- 4H-carborundum, Cu_Si defect, 4H polytype, hexagonal (h) Si site, neutral, 3 unpaired electrons, 1e20 defects/cm³, averaged over directions: HSE06 (partly with r2SCAN force constants) + T-matrix and Boltzmann transport (remark: the same calculation in r2SCAN missed its lab check; leaves out scattering by the defect's spin or reorientation; from a small supercell, whose images affect the defect strongly) suppression of the phonon thermal conductivity at 300 K 57 %, extra thermal resistivity at T = 300 K 2.8 m K/kW